Computed values

| crystal | symmetry | system | method | remark | result |
|---|---|---|---|---|---|
| OH-terminated a-SiO2, reconstructed, then dosed with HCl at 4.1 nm⁻² | - | recoil ejection of SiCl2 from the surface, 24.4 eV recoil of SiCl2 as a whole along the outward surface normal, 2 Si-O bonds to the surface, Si 2.29 Å below the highest atom, 1.45 nm² cell, 0 K, single trajectory, departing fragment = kicked atoms plus any ligands still attached, minus any atoms that broke away | r²SCAN molecular dynamics | a learned potential made the glass | height gained by the departing fragment at t = 76.45 fs 3.53 Å; height gained by the departing fragment at t = 91.45 fs 4.01 Å; height gained by the departing fragment at t = 107.95 fs 4.50 Å |
| monoclinic hafnia | P2_1/c | F in an interstitial position paired with Hf-site Lu (F_{i}–Lu_{Hf}), charge -2, atom: Lu with 7 O at 2.17 to 2.41 Å and 1 F at 2.44 Å, part of the defect | r²SCAN ΔSCF | such values missed their lab check, which had only other elements | Lu 4d core-level shift with respect to Lu_Hf in the -1 charge state 0.11 eV; initial-state Lu 4d binding-energy shift with respect to the Lu_Hf defect with charge -1 0.05 eV; final-state contribution to the Lu 4d core-level shift relative to Lu on the Hf site in charge state -1 0.06 eV |